First-principles data

optB88-vdW gives RuAgGaAl [F-43m] a density of states within about 0.2 eV of the Fermi energy of 0.515 states/eV per atom and a ⟨vF⟩ of 6.066 10⁵ m/s. HISS+SOC predicts that Nb2Mg2Se7 [No. 12] has a calculated direct band gap of 1.183 eV and a hole conductivity effective mass (directional harmonic mean) of 0.478 m0. HSE06+D3(BJ) gives Rh3P3I5Cl [No. 157] a mean atomic volume of 23.5 Å^3/atom. MACE-MPA-0+D3(BJ) (machine-learned potential) gives VMgCaI6 [No. 149] (ε_biax = +1% in the (0001) plane) a mean atomic volume of 36.4 Å^3/atom.